A sheet of InGaSe2 (+3.2% uniaxial strain along a shortest lattice vector) was studied in HSE03, where its computed minimum direct band gap equals 1.879 eV.